DFT results

According to a mean-field microkinetic model on RPBE//rev-vdW-DF2 (worse than guessing on published processes), ruthenium thermal ALD on Ru(0001), metal precursor [RuCl2(CO)3]2, second reactant O2, third reactant H2 (doses: 10 Pa for 2 s then 100 Pa for 10 s then 100 Pa for 10 s, with 5 s purges) (remark: this model missed its lab check; the model has no sink for the precursor's carbon, so any that stays limits growth; no sign that the precursor is stable) has a highest temperature of the ALD window (scanned from 50 to 400 °C) of 350 °C.
According to a mean-field microkinetic model on RPBE//rev-vdW-DF2 (worse than guessing on published processes), rhodium thermal ALD on Rh(111), metal precursor [RhCl(CO)2]2, second reactant O3, third reactant H2 (doses: 10 Pa for 2 s then 100 Pa for 10 s then 100 Pa for 10 s, with 5 s purges) (remark: this model missed its lab check; the model has no sink for the precursor's carbon, so any that stays limits growth; no sign that the precursor is stable) has a highest temperature of the ALD window (scanned from 50 to 400 °C) of 175 °C.